Compound; Functional; Electron density-of-states effective mass [m₀]; Effective conduction band density of states (300 K) [cm^-3]; gap to the next-higher conduction band [eV]; Effective mass of a hole (m*h) [m₀]; Hole DOS effective mass [m₀]; Effective density of states in the valence band at 300 K [cm^-3]
B2 NaCl; DFT (r2SCAN); 0.38; 6e+18; 4.16; 1.3; 4.5; 2.4e+20